Calculated properties

## orthorhombic Ag2SiSTe2 (space group Cmc2_1)
r2SCAN results
onset of strong absorption (10 per μm): 1.706 eV
reflectance at 589 nm: 29.38 %
refractive index at 589 nm: 2.970
extinction coefficient at 589 nm: 1.029
refractive index at 193 nm: 1.847
extinction coefficient at 193 nm: 1.800

## orthorhombic potassium thallium silver hydride KTl2AgH4 (space group Imm2)
r2SCAN results
onset of strong absorption (10 per μm): 2.305 eV
reflectance at 589 nm: 29.67 %
extinction coefficient at 589 nm: 0.361
refractive index at 193 nm: 1.155
extinction coefficient at 193 nm: 1.217

## tetragonal ZrNH (space group P4/nmm)
HSE06 results
onset of strong absorption (10 per μm): 3.001 eV
reflectance at 589 nm: 25.11 %
refractive index at 589 nm: 3.009
extinction coefficient at 589 nm: 0.003
refractive index at 193 nm: 2.413
extinction coefficient at 193 nm: 1.873

## As2SSe2 (space group C2/m)
r2SCAN+D4 results
onset of strong absorption (10 per μm): 1.217 eV
reflectance at 589 nm: 56.83 %
refractive index at 589 nm: 5.394
extinction coefficient at 589 nm: 3.015
refractive index at 193 nm: 0.618
extinction coefficient at 193 nm: 1.497
lab value: As2SSe2 (amorphous): refractive index = 2.7 (at 1550 nm)

## rhombohedral Ag6AsPO8 (space group R3)
HSE12s results
onset of strong absorption (10 per μm): 4.084 eV
reflectance at 589 nm: 11.98 %
refractive index at 589 nm: 2.059
extinction coefficient at 589 nm: 0.005
refractive index at 193 nm: 2.280
extinction coefficient at 193 nm: 0.653

## tetragonal Ca4GeTe5 (space group I4/mmm)
r2SCAN results
remark: doubtful: the k-mesh, or the interpolation on it, may be too coarse
onset of strong absorption (10 per μm): 1.672 eV
reflectance at 589 nm: 24.18 %
refractive index at 589 nm: 1.923
extinction coefficient at 589 nm: 1.265

## orthorhombic calcium zirconate
rSCAN results
onset of strong absorption (10 per μm): 4.924 eV
reflectance at 589 nm: 12.85 %
refractive index at 589 nm: 2.118
extinction coefficient at 589 nm: 0.000
refractive index at 193 nm: 2.469
extinction coefficient at 193 nm: 1.235
lab value: refractive index = 2.06 (orthorhombic perovskite, at 589 nm, greatest principal value)

## SrTaNO2 (space group Ima2)
r2SCAN results
onset of strong absorption (10 per μm): 2.438 eV
reflectance at 589 nm: 22.27 %
refractive index at 589 nm: 2.759
extinction coefficient at 589 nm: 0.262
refractive index at 193 nm: 2.014
extinction coefficient at 193 nm: 1.097